Calculated properties

Calculations on TiC in P3m1, trigonal with LDA yield a theoretical band gap of 0.0 eV.

Calculations on NbVCSi in R3m, rhombohedral with LAK (remark: doubtful: it includes the strain energy of another functional's geometry) yield a heat of formation of -0.4 eV atom⁻¹.

With SevenNet-l3i5 (machine-learned potential), we obtain for Al2BiLaO6 in R32, rhombohedral (remark: without LO-TO splitting) a highest-frequency Γ mode without LO–TO splitting of 713 cm⁻¹.

With optB88-vdW, we obtain for PbSiGe2 in Ima2, orthorhombic (C2-type ordering) (remark: doubtful: it includes the strain energy of another functional's geometry) a heat of formation of 0.3 eV atom⁻¹.

With SevenNet-l3i5 (machine-learned potential), we obtain for NiCo3Si8 in Pmmm, orthorhombic (+2% [001] uniaxial strain) an energy relative to the unstrained structure of 1.919 meV atom⁻¹ and a longitudinal stress in uniaxial tension (+) or compression (−) of 2.482 GPa.

With MACE-MPA-0 (machine-learned potential), we obtain for Bi3As3Te4Se2 in P3m1, trigonal (remark: doubtful: it includes the strain energy of another functional's geometry) a heat of formation of -0.1 eV atom⁻¹.

With GFN1-xTB (tight binding), we obtain for MoWS3Se in Cm, monoclinic (biaxial ε_∥ = -1.5%, (100) plane) (remark: doubtful: it relaxed to a cell whose proportions differ from the given one's by over 8%) an electron effective mass of 1.01 m_e.

With LDA, we obtain for Pt3S2Se4 in Cm (+1% uniaxial strain along [001]) a maximum first-shell bond length around sulfur of 2.407 angstrom and an average transverse strain of -0.260 %.

Calculations on PbZrCa2O6 in P4/mmm, tetragonal with rSCAN (remark: doubtful) yield a hole effective mass m_h* harmonically averaged over directions of 1.293 m_e.

With PBE0@PBE, we obtain for Al2PCl in P-6m2, hexagonal a theoretical band gap of 2.1 eV.

With PBE, we obtain for Zn2HgCdSe4 in P3m1, trigonal (remark: doubtful: the gap is so narrow that the bands may be crossed or inverted) a theoretical direct band gap of 0.063 eV.

With PET-OMAD-S (machine-learned potential), we obtain for Nb3Ta3PtAl in R3 (+0.75% biaxial strain in the (0001) plane) a volume of 17 Å3/atom.